We ran DFT (PBEsol) on SnPd$_{5}$Ge in P4/mmm and found that its bulk modulus is 175 GPa.